| Crystal | Case | Theory | Remark | Result |
|---|---|---|---|---|
| amorphous Ga-Zn oxide (Ga:Zn = 2:1) | Zn atom (bonded to 4 O; 3.75 Å from the defect) at an O vacancy holding one H (charge +1; as H on metal; the missing O was bonded to 3 Ga; nearest metals Ga at 1.8 Å, Ga at 2.0 Å, Ga at 2.3 Å, Ga at 3.3 Å and Zn at 3.4 Å) | r2SCAN meta-GGA | such values missed their lab check; a learned potential made the glass | ⁶⁷Zn quadrupole coupling constant (C_Q) -9.8 MHz; asymmetry parameter of the nuclear quadrupole interaction 0.04 |
| a-InGaZnO4 obtained at a quenching rate of 3 K ps⁻¹ | hydroxyl's O at an O vacancy holding two H (charge +2) | HSE06 on r²SCAN geometries | such values missed their lab check; a learned potential made the glass; some sites include a lasting rearrangement of the glass | mean magnitude of the ¹⁷O quadrupolar coupling constant C_Q over 7 sites 5.47 MHz; minimum absolute nuclear quadrupole coupling constant C_Q of oxygen-17 among 7 sites 4.24 MHz; max abs(C_Q) of ¹⁷O over 7 sites 6.91 MHz; standard deviation (1σ) of the magnitude of the ¹⁷O quadrupolar coupling constant C_Q over 7 sites 0.83 MHz |